{"compound": "monoclinic Ti2WMoSe4Te3S", "space_group": "Pm", "method": "PBE+D3(BJ)", "mean W–neighbor distance (6 nearest neighbors) [Å]": 2.634, "mean Ti–neighbor distance (6 nearest neighbors) [Å]": 2.623}
{"compound": "monoclinic TiW2SnS8 (titanium tungsten tin sulfide)", "space_group": "C2/m", "method": "DFT-r2SCAN", "mean W–neighbor distance (6 nearest neighbors) [Å]": 2.414}